Calculated properties

At the r²SCAN+rVV10 level, Co_3 on hydroxylated m-HfO<sub>2</sub>(-111) (2.3 terminal and 2.3 bridging OH groups per nm²) (lowest-energy flat-lying configuration) shows a shortest Co-Co distance within the cluster of 2.20 Å, a shortest distance to a surface O atom of 1.93 Å, a net Bader charge on the cluster of 0.40 e, a net Hirshfeld spin moment on the cluster of 5.4 μB and an adhesion energy against the free cluster frozen in this shape (positive if bound) of 4.40 eV.
According to r²SCAN+rVV10, an adsorbed Co2 cluster on fully passivated Si(100)-(2×1) with one Si–OH and one Si–H bond per dimer and every OH on the same side of the dimer row (lowest-energy structure found, surface reactions included) (remark: an atom lies within the surface; it reacts with the surface, and a lower structure may well be missing) has a shortest Co-Co distance within the cluster of 2.61 Å, a shortest distance to a surface H atom of 1.73 Å, a net Bader charge on the cluster of -0.64 e, a net Hirshfeld spin moment on the cluster of 1.8 μB and an adhesion energy against the free cluster frozen in this shape (positive if bound) of 5.28 eV.
At the r²SCAN+rVV10 level, a cluster of 2 cobalt atoms on the bare La<sub>2</sub>O<sub>3</sub>(0001) surface, hexagonal polymorph (lowest-energy flat-lying configuration) shows a shortest Co-Co distance within the cluster of 2.25 Å, a shortest distance to a surface O atom of 1.85 Å, a net Bader charge on the cluster of 0.08 e, a net Hirshfeld spin moment on the cluster of 4.1 μB and an adhesion energy against the free cluster frozen in this shape (positive if bound) of 2.89 eV.
According to r²SCAN+rVV10, a 6-atom Co cluster on bare AlN(10-10) (lowest flat-lying form) (remark: the flat form isn't level) has a shortest Co-Co distance within the cluster of 2.21 Å, a shortest distance to a surface N atom of 1.87 Å, a net Bader charge on the cluster of -0.10 e, a net Hirshfeld spin moment on the cluster of 12.4 μB and an adhesion energy against the free cluster frozen in this shape (positive if bound) of 9.55 eV.